Simulation summary

Task: estimate the r2SCAN result for Ge7 Re4 (P-4c2, No. 116).
Answer: VB1–VB2 splitting 0.00 eV

Task: estimate the r2SCAN+rVV10 result for C₆H₁₂Ga₄O₁₈P₆ (P-1, No. 2).
Answer: formation energy relative to the convex hull 9 meV atom⁻¹, cohesive energy per atom 4.90 eV/atom and volumetric mass density 2.83 g/cm^3

Task: estimate the r2SCAN+rVV10 result for ZrTiTe3 (Cmc21).
Answer: net magnetic moment μ 0.39 μ_B/atom

Q: What does r2SCAN give for Fe1 Mg1 Sn2 (Cmcm, No. 63)?
A: The average volume per atom is 20.1 Å³ per atom.

Q: What does r2SCAN give for Nb3 S6 Sb2 (P6₃/mcm, No. 193)?
A: The calculated bandgap energy is 0.00 eV.

Q: What does r2SCAN give for La1 Nb1 Sn3 (P6₃/mmc, No. 194)?
A: The average La Bader charge is 1.47 e, the average Nb Bader charge is 0.61 e and the average Sn Bader charge is -0.69 e.

Q: What does r2SCAN give for Mg2 Mn1 Rh3 (Cmmm, No. 65)?
A: The net magnetic moment μ is 0.00 μ_B/atom.

Q: What does r2SCAN give for CuVS2 (P63/mmc)?
A: The effective mass of holes in the a–b plane is 1.7 m_e and the hole mass parallel to the c-axis is 4.9 m_e.

Task: estimate the r2SCAN+rVV10 result for Li1 S2 Tl3 (C2/m, No. 12).
Answer: hole DOS mass mdh 2.9 m_e, effective valence band density of states (300 K) 1.2e+20 cm^-3 and VB1–VB2 splitting 0.19 eV

Q: What does r2SCAN give for Ni2 Y2 Zr3 (C2/m, No. 12)?
A: The C44 is 36.6 GPa, the C55 is 21.9 GPa, the C66 is 39.6 GPa, the C15 is -5.1 GPa, the C25 is -8.6 GPa and the C35 is -10.9 GPa.

Task: estimate the r2SCAN result for Cs1 F6 H1 Ir1 (P1, No. 1).
Answer: average Cs Bader charge 0.96 e, average Ir Bader charge 2.14 e, average H Bader charge 0.75 e and average F Bader charge -0.64 e

Task: estimate the r2SCAN result for Al2 Au4 Hf3 (C2/m, No. 12).
Answer: imaginary part of the interband dielectric function at 3 eV 12 and imaginary part of the interband dielectric function at 5 eV 9.4

Task: estimate the r2SCAN+rVV10 result for Ge4 Se6 Si1 (Cc, No. 9).
Answer: formation enthalpy -0.18 eV/atom

Task: estimate the r2SCAN result for Pd1 Pt14 Zn1 (Amm2, No. 38).
Answer: worst-axis ρ0λ 14.7 ×10⁻¹⁶ Ω m²

Task: estimate the r2SCAN+rVV10 result for the 237Np Mössbauer spectrum of Na3Y3NpSe8 (R-3m).
Answer: isomer shift (IS) at the Np site relative to NpAl₂ -2 mm/s

Q: What does r2SCAN give for YSc2Cu2 (Cmcm)?
A: The formation enthalpy is -0.16 eV/atom.

Task: estimate the r2SCAN result for Mn3 Pt1 (Pmmn, No. 59).
Answer: N(EF) including spin-orbit coupling 0.32 per eV per atom and binding energy per atom relative to free atoms (SOC included) 4.19 eV/atom

Task: estimate the r2SCAN result for Ba1 O7 Si2 Zn2 (Cmcm, No. 63).
Answer: me* 0.43 m_e

Q: What does r2SCAN give for Al4 Si2 Sr3 (C2/m, No. 12)?
A: The electronic density of states at the Fermi level N(EF) is 0.32 per eV per atom.

Q: What does r2SCAN give for Pd2 Sb1 Y5 (I4/mcm, No. 140)?
A: The electronic density of states at the Fermi level N(EF) is 0.63 per eV per atom.

Task: estimate the r2SCAN result for FeCoB2 (Pmn21).
Answer: C44 128 GPa, C55 205 GPa and C66 181 GPa

Task: estimate the r2SCAN result for pseudolyonsite (Cu₃V₂O₈).
Answer: average Cu Bader charge 1.28 e, average V Bader charge 2.26 e and average O Bader charge -1.04 e

Q: What does r2SCAN give for C1 Ta3 Zn3 (Fd-3m, No. 227)?
A: The electronic density of states at the Fermi level N(EF) is 0.32 per eV per atom.

Task: estimate the r2SCAN result for SrMo2O4(AsO4)2 (P21/c).
Answer: electronic band gap at the r2SCAN level without SOC 3.13 eV

Q: What does HSE06 give for Mn3Pa2O8 (C2/m)?
A: The calculated direct gap Eg^dir is 2.71 eV and the calculated SOC-corrected band gap is 2.55 eV.

Q: What does r2SCAN give for Cd3 Na2 O4 (C2/m, No. 12)?
A: The conduction-band density-of-states effective mass is 0.26 m_e, the 300 K effective density of conduction-band states NC is 3.3e+18 cm^-3, the spacing of the two lowest CBs is 3.30 eV, the mh is 1.3 m_e, the hole DOS mass mdh is 4.2 m_e and the effective valence band density of states (300 K) is 2.2e+20 cm^-3.

Q: What does r2SCAN+rVV10 give for TlSrAcBr6 (P-31c)?
A: The EFG Vzz (Ac) is 7.05 ×10²¹ V/m², the actinium electric field gradient (EFG) asymmetry parameter is 0.00, the EFG Vzz (Br) is -7.03 ×10²¹ V/m², the bromine electric field gradient (EFG) asymmetry parameter is 0.46, the magnitude of the Br quadrupole coupling constant is 52.5 MHz and the highest pure quadrupole resonance frequency of bromine is 27.1 MHz.

Task: estimate the r2SCAN result for Ag1 Co3 Sc4 (P4/mmm, No. 123).
Answer: net magnetic moment μ 0.00 μ_B/atom

Q: What does r2SCAN give for Ir7 Si6 Y4 (Im-3m, No. 229)?
A: The imaginary part of the interband dielectric function at 3 eV is 17 and the imaginary part of the interband dielectric function at 5 eV is 11.

Task: estimate the r2SCAN+U result for Ba4 Fe3 O12 Sr1 (Im-3m, No. 229).
Answer: on-site magnetic moment m_Fe 3.11 Bohr magnetons

Q: What does r2SCAN give for Al2 In1 Sc5 (I4/mcm, No. 140)?
A: The electronic density of states at the Fermi level N(EF) is 0.71 per eV per atom.

Q: What does r2SCAN give for B6 Ti5 (Cmmm, No. 65)?
A: The Drude plasma energy ħΩ_p is 3.86 eV, the rms electron group velocity at EF is 4.06 ×10⁵ m/s, the resistivity–mean free path product (ρλ) is 13.7 ×10⁻¹⁶ Ω m², the ωp,min is 2.63 eV, the largest principal value of ωp is 5.41 eV and the ρ × λ (best axis) is 7.08 ×10⁻¹⁶ Ω m².